We ran r2SCAN on a neutral Au monovacancy (4-fold site) in Ga<sub>4</sub>CuAu<sub>3</sub>Sr<sub>2</sub> (C222, #21) (30-atom simulation cell, with respect to the elemental phases) and found that its formation energy is 1.2 eV.
When RhIr<sub>2</sub>(110) (P4/mmm, #123) (7.6 Å thick film) is calculated with r2SCAN, the density of states within about 0.2 eV of the Fermi level is 1.517 states/eV per atom.
We ran PBEsol on a neutral Ti monovacancy (next to 6 Al, 6 Pd and 2 Ti) in Al<sub>2</sub>Pd<sub>2</sub>Ti<sub>3</sub> (R-3m, #166) (28-atom simulation cell, with respect to the elemental phases) and found that its formation energy is 1.2 eV.
We ran r2SCAN on a neutral H interstitial in Cu<sub>6</sub>NiRh (P4/mmm, #123) (32-atom simulation cell) and found that its density of states within about 0.4 eV of the Fermi level is 0.691 states/eV per atom.
We ran r2SCAN on HgCd<sub>4</sub>SeTe<sub>4</sub>(010) (Imm2, #44) (11.4 Å thick film) and found that its electron affinity is 4.3 eV.
When Pb substituting for Zn in chalcopyrite ZnGeP2 (I-42d) (1 in 8) is calculated with r2SCAN+SOC, the substitution energy is 3.2 eV.
We ran r2SCAN+D3(BJ) on a nanosheet of Ti<sub>2</sub>HfTe<sub>6</sub> (P-31m, #162) (4-layer) (remark: doubtful) and found that its work function is 4.9 eV.
When As replacing Si in Ti<sub>2</sub>WC<sub>2</sub>Si (P6<sub>3</sub>/mmc, #194) (1 of 8 replaced) is calculated with r2SCAN, the lattice constant a is 3.092 Å, the lattice constant c is 17.41 Å, the mean distance from the doped site to its 6 nearest neighbours is 2.669 Å and the change in volume per atom is 0.228 %.
When Au replacing Zn (12-fold site) in Zn<sub>8</sub>Cu<sub>4</sub>Ag (C2/m, #12) (1 of 16 replaced) is calculated with BEEF-vdW (remark: doubtful: it includes the strain energy of another functional's geometry), the substitution energy is -0.1 eV.
When Si replacing Ga in GaCo<sub>4</sub>Y<sub>2</sub>Ge<sub>3</sub> (P-4m2, #115) (1 of 4 replaced) is calculated with GAM, the density of states within about 0.4 eV of the Fermi level is 0.809 states/eV per atom.
We ran rVV10 on a nanosheet of CoI<sub>3</sub> (R-3, #148) (1L) and found that its formation energy is -0.4 eV/atom.
When Ti2BrCl3I2 (Pm) is calculated with rev-vdW-DF2 (remark: doubtful: the cells may differ in a second way, such as a distortion that only some of them made, so their differences needn't come from the stated change), the density of states within about 0.4 eV of the Fermi level is 0.934 states/eV per atom and the energy of mixing from TiBr2I and TiCl2I in the Cmcm structure is -1.348 meV/atom.
We ran HSE06 on a neutral Mg self-interstitial in Ag<sub>4</sub>Mg<sub>7</sub>Ca<sub>3</sub> (C2/m, #12) (42-atom simulation cell) and found that its density of states within about 0.4 eV of the Fermi level is 0.445 states/eV per atom.
We ran MS-B86bl on Nb<sub>2</sub>TaSi<sub>2</sub> (P4/mbm, #127) and found that its volume is 16 Å³/atom.
We ran PET-MAD-S 1.6 (machine-learned potential) on Nb replacing Ti (8-fold site) in Ti<sub>5</sub>Ge<sub>3</sub> (P6<sub>3</sub>/mcm, #193) (1 of 20 replaced) and found that its substitution energy is 0.3 eV.
When a neutral Pt monovacancy in PtRh<sub>2</sub>Nb (P4/mmm, #123) (32-atom simulation cell) is calculated with r2SCAN+D3(BJ), the density of states within about 0.4 eV of the Fermi level is 0.561 states/eV per atom.
We ran HSE03 on ZnMgS<sub>2</sub>(110) (Pmn2<sub>1</sub>, #31) (10.1 Å thick film) and found that its calculated band gap is 3.7 eV.
We ran r2SCAN+rVV10 on a nanosheet of PdSeICl (P-1, #2) (2-layer) and found that its mean distance to the nearest neighbour is 2.449 Å.
When the (100) surface of BaIr2As2 (I4/mmm) (8.1 Å film) is calculated with r2SCAN+rVV10+SOC, the density of states within about 0.2 eV of the Fermi level is 0.329 states/eV per atom.
We ran HSE06 on the (10-11) surface of CoSb2O6 (P-31m) (9.4 Å film) (remark: not the ground state) and found that its magnetic moment is 0.3 μB/atom.
When a neutral Se monovacancy (next to 3 Cu and 1 Hf) in HfCu<sub>2</sub>Se<sub>3</sub> (P2<sub>1</sub>/m, #11) (24-atom simulation cell, with respect to the elemental phases) is calculated with r2SCAN+D3(BJ)-ATM, the formation energy is 3.3 eV.
We ran PBEsol+DMFT on a neutral Rh monovacancy in In<sub>5</sub>RhSc (P4/mmm, #123) (28-atom simulation cell) and found that its largest lasting moment of a d shell in the paramagnet is 0.055 μB and its largest instantaneous moment of a d shell is 1.127 μB.
When AlIn<sub>3</sub>ScN<sub>5</sub> (Imm2, #44) is calculated with MACE-MPA-0 (machine-learned potential), the volume is 15 Å³/atom.
We ran LDA on Mo replacing W (next to 6 S) in W<sub>3</sub>NbS<sub>6</sub>Se<sub>2</sub> (Imm2, #44) (1 of 6 replaced) and found that its density of states within about 0.4 eV of the Fermi level is 0.285 states/eV per atom.